Simulation summary

interstitial H near the GeO2/Ge(001) interface, 4.2 Å into the Ge from interface 1, bonded to 2 Ge at charge +1, bonded to 1 Ge at charge -1 by HSE06 (remark: one site in one model; shallow levels aren't counted; its rebonding leaves an atom further out short of a bond) -> equilibrium charge state at E_F = E_VBM of Ge 1 e, stable charge state with the Fermi level at the conduction band minimum of Ge -1 e
interstitial N2 molecule in a-GaZnO with Ga:Zn = 1:5, Fermi level at the conduction band minimum, against N2 gas by HISS (remark: a learned potential made the glass; not checked against measurements; without dispersion) -> σ(E_f) across void-adjacent sites for q = 0 0.42 eV
the reaction Mo(Cp)* + H* → Mo* + CpH* on Mo(110) by optB88-vdW//rev-vdW-DF2 (remark: the same calculation in rev-vdW-DF2 missed its lab check; the saddle is only one stage's, and another may be higher; the barrier may be far too high, as the path may not begin at the reactant's lowest pose; DFT didn't follow the whole path) -> ΔE‡ from the separately adsorbed reactants 0.83 eV
hafnium dioxide (space group Pca2_1, No. 29), nitrogen-vacancy pair (NO–VO), charge 0, spin 1/2, on the O site with 3 Hf at a mean 2.10 Å and the O site with 4 Hf at a mean 2.18 Å, about C1 symmetry, nucleus: O with 4 Hf at 2.13 to 2.29 Å, 2.13 Å from the atom with the most spin by HSE06 (remark: the electron may be partly the host's own) -> N_p↑ − N_p↓ in the atom's PAW sphere 0.009 electrons
amorphous In-Ga oxide (In:Ga = 3:1), O atom (bonded to 4 In; 3.20 Å from the defect) at an O vacancy holding one H (charge +1; as H on metal; the missing O was bonded to 3 In and 1 Ga; nearest metals In at 2.1 Å, In at 2.4 Å, In at 2.5 Å, Ga at 3.2 Å and Ga at 3.4 Å) by HSE06 on r2SCAN geometries (remark: such values missed their lab check; a learned potential made the glass; includes a lasting rearrangement of the glass) -> ¹⁷O quadrupolar coupling constant C_Q -2.66 MHz
Ni(100) slab, initially bare, with N surface coverage of 12.5 atoms per square nanometre, 0.96 nm² cell by r2SCAN+rVV10 (remark: a lower structure may exist; a rebuilt layer, which a real surface needn't reach; its electronic state is in doubt; the slab may be too thin) -> mean atoms-in-molecules (AIM) charge by Bader partitioning for added N with Ni coordination number 5 -1.12 e, average N–Ni bond length of added N bonded to 5 Ni 1.815 angstrom
glassy GeS2, reaction S-S + HF → S-F + H-S of one molecule with one S-S bond, at one 2.06 Å bond picked for a low transition state, with the attacked S bonded to 2 S, and the leaving S to 1 S and 1 Ge at an angle of 96° to the bond by r2SCAN+rVV10 (remark: this method missed its lab check on reaction energies; a learned potential made the glass) -> energy change on reaction, starting from the free gas and the gas-free glass (negative when favoured) 1.22 eV
O vacancy in the vicinity of the a-InGaZn4O7/a-HfO2 interface, 0.6 Å into the amorphous InGaZn4O7 from interface 1, total charge +1, reaction: H in the O vacancy → the vacancy + H on a nearby anion by r2SCAN + transition-state theory with a kT/h prefactor (remark: one path at one site in one model; not checked against measurements) -> log10 of the forward rate constant (s⁻¹) from the ZPE-corrected barrier at 125 °C 2.2, log10 of the forward rate constant (s⁻¹) from the ZPE-corrected barrier at 400 °C 6.8
amorphous In-Ga-Zn oxide (In:Ga:Zn = 1:3:2), Ga atom (neighbours O at 1.82, 1.83 and 1.84 Å; nearest metal Ga at 2.67 Å; 1.9 Å from the defect) with the most spin in its sphere at an O vacancy (charge +1; the missing O was bonded to 2 Ga and 1 Zn; nearest metals Ga at 1.9 Å, Ga at 1.9 Å, Zn at 2.8 Å, Ga at 3.2 Å and Ga at 3.3 Å) by LAK on r2SCAN geometries (remark: a learned potential made the glass; this form is never the stable one in HSE06) -> s-channel spin population in the atom's projector augmented-wave sphere 0.055 electrons, n_p↑ − n_p↓ within the atomic PAW sphere 0.093 electrons, atomic d spin population ρ_d within the PAW radius 0.014 electrons
reaction Co(cyclo[C(CHCH3)CHCHCHCH])(EtCp)* → Co(EtCp)* + cyclo[C(CHCH3)CHCHCHCH]* on Al/Co-terminated CoAl(110) by harmonic transition-state theory on r2SCAN+rVV10//rev-vdW-DF2 (remark: the same calculation in rev-vdW-DF2 missed its lab check on barriers; the energy of spin polarization is rev-vdW-DF2's; may be too high, as its change with spin is borrowed; no saddle, as the path falls straight to the products; the slab's lower magnetic state isn't used) -> log10(k_f/s⁻¹) at 200 °C 12.2, log10(k_f/s⁻¹) at 300 °C 12.5, log10(k_f/s⁻¹) at 400 °C 12.6, log10 k_b (s⁻¹ per site, unit coverages) at 300 °C 2.6
gaseous TeO2Cl2, name: dichlorodioxotellurium by ωB97M-V//ωB97X-D3(BJ) -> O 2p character of the orbital vacated on vertical ionization 93 %, Cl 3p character of the orbital vacated on vertical ionization 4 %, RMS radius of the vertically ionized orbital 1.4 angstrom
H_i in a-In2O3, charge -1, with H bonded to In at 1.82 Å, In at 2.03 Å, and 2.37 Å from the nearest O by r2SCAN (remark: a learned potential made the glass; this method's wavenumbers just missed their lab check) -> highest harmonic wavenumber of H 1557 cm⁻¹, net Bader charge of H -0.44 e